SiH2CH3 on Si-terminated NiSi2(111) with a preadsorbed CH3 density of 5.2 × 10¹⁴ cm⁻² (slab area 1.15 × 10⁻¹⁴ cm² per cell) was studied in rev-vdW-DF2, where its shortest bond from adsorbate Si to surface Si equals 2.37 Å, its intramolecular C–H bond length of the adsorbed species equals 1.10 Å, its intramolecular C–Si bond length of the adsorbed species equals 1.88 Å and its r_max(Si–H), adsorbate-internal bonds equals 1.50 Å.